{"formula": "CsGeBiI6", "sg": "P312", "xc": "RS-DDH+SOC", "calculated band gap [eV]": 2.79}
{"formula": "TiCuFeAl", "sg": "F-43m", "xc": "r²SCAN", "lowest q = 0 optical phonon frequency ν_opt (minus sign if imaginary) [cm⁻¹]": 181.1}
{"formula": "CsHF2", "sg": "P63/mmc", "xc": "r²SCAN", "elastic stiffness c11 [GPa]": 22.05, "elastic stiffness c12 [GPa]": 14.82, "elastic stiffness c13 [GPa]": 14.65, "elastic stiffness c33 [GPa]": 25.48, "elastic stiffness c44 [GPa]": -0.65}
{"formula": "beta-SnS", "sg": "Cmcm", "xc": "HSEsol", "calculated band gap [eV]": 0.51, "expt.": "SnS (orthorhombic, distorted NaCl): band gap = 1.09 eV (300 K, direct)"}
{"formula": "RuCu2O5", "sg": "I4mm", "xc": "r2SCAN+D3(BJ)", "volume [Å³ per atom]": 16.0}
{"formula": "Gd2PtAl4Si2", "sg": "I4/mmm", "xc": "PET-OMat-S (machine-learned potential)", "volume [Å³ per atom]": 19.3}
{"formula": "HfZrTi2N4", "sg": "R3m", "xc": "r²SCAN", "a-axis length [Å]": 3.118, "cell parameter along the c axis [Å]": 30.47, "mass per unit volume [g cm⁻³]": 8.186, "average nearest-neighbor distance [Å]": 2.185, "d_min(Ti–first shell) [Å]": 2.146, "maximum distance from Ti to its first-shell neighbors [Å]": 2.192}
{"formula": "MgPbSSe", "sg": "R3m", "xc": "GGA-PBEsol", "effective mass of electrons [m_0]": 0.27}
{"formula": "Ti8AgAuAl6", "sg": "I4/mmm", "xc": "MACE-MPA-0 (machine-learned potential)", "elastic stiffness c44 [GPa]": 103.9, "Poisson's ratio (Hill)": 0.290, "longitudinal acoustic velocity (polycrystalline average) [km s⁻¹]": 6.351, "polycrystalline transverse sound velocity [km s⁻¹]": 3.453, "Debye temperature (elastic) [K]": 451.6}
{"formula": "Ru3Co", "sg": "Pmm2", "xc": "LDA", "net magnetization [μ_B/atom]": 0.00}
{"formula": "NiSbO2", "sg": "C2221", "case": "spin-unpolarized", "xc": "r²SCAN", "a-axis length [Å]": 5.168, "unit cell dimension b [Å]": 8.362, "cell parameter along the c axis [Å]": 4.911, "mass per unit volume [g cm⁻³]": 6.649, "average nearest-neighbor distance [Å]": 1.992}
{"formula": "Sr2Rh2Pt", "sg": "Immm", "xc": "PET-OMat-S (machine-learned potential)", "remark": "without LO-TO splitting", "highest optical phonon frequency at Γ [cm⁻¹]": 232}